Computed values

[r2SCAN] tetragonal Au2B2Ba (I4/mmm, No. 139): crystallographic density Dx = 9.307 g/cm3, nearest-neighbor distance averaged over all atoms = 2.516 Å, cell length a = 4.156 Å, c = 11.42 Å, average nearest-neighbor distance at the 4-coordinate Au site = 2.262 Å
[r2SCAN] tetragonal B2Co2Ta (I4/mmm, No. 139), -1.5% isotropic strain within the (110) plane: mean density of states in a window of roughly ±0.2 eV centred on EF = 0.468 states/eV per atom, elastic strain energy = 9.807 meV/atom, mean in-plane stress σ∥ (positive = tensile) = -11.39 GPa